Simulation summary

With r2SCAN meta-GGA, we obtain for the Si-rich antiphase boundary on (1 1 1) with displacement vector 1/2[1 0 0] in fluorite NiSi2 an excess volume per area (against the perfect crystal with as many atoms) of 0.35 Å, a shortest Si-Si distance of 2.41 Å, a shortest Si-Ni distance of 2.28 Å and a shortest Ni-Ni distance of 3.79 Å.
Calculations on the (-9 16 -7)/(-1 1 0) asymmetric tilt grain boundary with a 25.9° misorientation about [111] in fcc Ir with r2SCAN meta-GGA yield an excess volume per area of 0.40 Å and a shortest Ir-Ir distance of 2.39 Å.
Calculations on the asymmetric 77° grain boundary (9 -5 -4 -3)/(-3 8 -5 -7) in hcp Ru with r2SCAN meta-GGA yield an excess volume per area of 0.25 Å and a shortest Ru-Ru distance of 2.28 Å.
With r2SCAN meta-GGA, we obtain for the asymmetric 54.0° grain boundary (-2 -11 8)/(-4 -1 2) (Σ63) in L12 Al3Sc an excess volume per area of 0.49 Å, a shortest Al-Al distance of 2.51 Å, a shortest Al-Sc distance of 2.71 Å and a shortest Sc-Sc distance of 3.17 Å.
With r2SCAN meta-GGA, we obtain for the 82° (-5 5 -6)/(2 1 -1) asymmetric grain boundary in θ-CuAl2 an excess volume per area of 0.14 Å, a shortest Al-Al distance of 2.46 Å, a shortest Al-Cu distance of 2.34 Å and a shortest Cu-Cu distance of 2.40 Å.
With r2SCAN meta-GGA, we obtain for the 1/2[1 -1 1] APB on the (3 1 0) plane of CsCl-type RuAl an excess volume per area of 0.10 Å, a shortest Al-Al distance of 2.77 Å, a shortest Al-Ru distance of 2.50 Å and a shortest Ru-Ru distance of 2.59 Å.
With r2SCAN meta-GGA, we obtain for the asymmetric (-3 7 -6)/(-3 1 -6) grain boundary with a misorientation of 47° in C11b WSi2 (remark: a lower structure may exist) an excess volume per area of 0.38 Å, a shortest Si-Si distance of 2.30 Å, a shortest Si-W distance of 2.42 Å and a shortest W-W distance of 3.01 Å.
Calculations on the asymmetric 61.9° grain boundary (1 -5 5)/(-7 -1 1) (Σ17) in CsCl-type IrAl with r2SCAN meta-GGA yield an excess volume per area of 0.56 Å, a shortest Al-Al distance of 2.66 Å, a shortest Al-Ir distance of 2.42 Å and a shortest Ir-Ir distance of 2.54 Å.